DFT results

Task: estimate the DFT (PBEsol) result for bulk diffusion of Mn in fcc Ir (remark: the same calculation in r2SCAN missed its lab check).
Answer: activation energy for diffusion (including any defect formation energy) 4.54 eV

Q: What does r2SCAN meta-GGA give for Ge migration along the hcp Ru (10-11)[1-210] symmetric tilt GB (remark: this method missed its lab check)?
A: The activation energy Q for diffusion parallel to [1-210], incl. any defect formation is 3.75 eV, the activation energy Q for diffusion parallel to [10-1-2], incl. any defect formation is 4.45 eV, the activation energy in the easiest direction minus the bulk value is -0.70 eV and the minimum Q_gb plus segregation energy, relative to lattice diffusion is -1.41 eV.

Q: What does DFT (PBEsol) give for In diffusion along the Σ5 (310)[001] symmetric tilt grain boundary in fcc Rh (remark: the same calculation in r2SCAN missed its lab check; may depend on the cell's width)?
A: The activation energy Q for diffusion parallel to [001], incl. any defect formation is 2.09 eV, the activation energy Q for diffusion parallel to [1-30], incl. any defect formation is 2.36 eV, the activation energy in the easiest direction minus the bulk value is -1.68 eV and the minimum Q_gb plus segregation energy, relative to lattice diffusion is -2.45 eV.

Task: estimate the RPBE result for Mg diffusion along the Σ17 (410)[001] symmetric tilt grain boundary in fcc Cu (remark: the same calculation in r2SCAN missed its lab check; may depend on the cell's width).
Answer: activation energy Q for diffusion parallel to [001], incl. any defect formation 1.27 eV, activation energy in the easiest direction minus the bulk value -0.28 eV and minimum Q_gb plus segregation energy, relative to lattice diffusion -1.12 eV

Task: estimate the DFT (PBEsol) result for H diffusion along the Σ5(210)[001] symmetric tilt GB in bcc Mo (remark: the same calculation in r2SCAN missed its lab check).
Answer: activation energy Q for diffusion parallel to [001], incl. any defect formation 0.35 eV, activation energy Q for diffusion parallel to [1-20], incl. any defect formation 0.81 eV, activation energy in the easiest direction minus the bulk value 0.18 eV and minimum Q_gb plus segregation energy, relative to lattice diffusion -0.75 eV